DFT results

At the SevenNet-l3i5 (machine-learned potential) level, double perovskite Ca3WO6 (-0.8% biaxial strain in the (001) plane) shows an energy relative to the unstrained structure of 1.272 meV per atom and a ⟨σ∥⟩ (tension positive) of -1.920 GPa.
At the rev-vdW-DF2 level, Sn2AsBr (space group #38) (+1.5% uniaxial strain along [100]) shows a first-shell As bond distance (max.) of 2.637 Å and a mean lateral strain ε_lat of -0.445 %.
According to DFT-PBE, AlBP2 (space group #115) has a bulk modulus K of 110 GPa.
According to MACE-MPA-0 (machine-learned potential), In2NiAg2Cu7 (space group #25) has a VRH shear modulus G of 33.25 GPa, a Young's modulus E in the Hill approximation of 90.40 GPa, a Hill-averaged Poisson ratio of 0.360, a longitudinal sound speed in the polycrystalline material of 4.096 km/s, a polycrystalline transverse sound velocity of 1.918 km/s and an elastic Debye temperature θD of 263.5 K.
According to DFT-PBEsol, Ga2AlBN4 (space group R3m) has a calculated smallest valence-to-conduction band gap at the same k-point of 2.873 eV.
According to DFT-PBEsol, ScInGa2O6 (space group #146) has a formation energy from the elements of -2.26 eV/atom.
According to r2SCAN+rVV10, ordered Sb2Se0.5Te2.5 (space group #8) has a harmonic average of the effective mass of holes over crystal directions of 0.167 m_0.
At the PET-MAD-S 1.6 (machine-learned potential) level, Y3Sc2InN6 (space group #156) (-0.5% biaxial strain in the (0001) plane) shows an average volume per atom of 13.1 Å³/atom.
According to DFT-PBE, BeCo2O3 (space group #44) (-1% biaxial strain in the (001) plane) has a magnetic moment of 0.00 Bohr magnetons per atom.
At the DFT-PBEsol level, luzonite-type In0.75Ga0.25As (space group #215) (+3% biaxial strain in the (001) plane, other dimensions held) shows a mean distance to the closest neighbouring atom of 2.593 Å, a minimum first-shell distance around Ga of 2.541 Å and a first-shell Ga bond distance (max.) of 2.541 Å.
According to DFT (r2SCAN), ZrNiSi2 (space group #26) (+1.5% biaxial strain in the (100) plane) has a length of lattice vector a of 2.907 Å, a lattice parameter b of 6.916 Å, a unit cell dimension c of 6.054 Å, a calculated density of 5.623 g/cm^3, a mean distance to the closest neighbouring atom of 2.462 Å and a minimum first-shell distance around Zr of 2.762 Å.
At the DFT (LDA) level, hexagonal BN (-2% biaxial strain in the (0001) plane) shows an energy relative to the unstrained structure of 27.77 meV per atom and a ⟨σ∥⟩ (tension positive) of -25.73 GPa.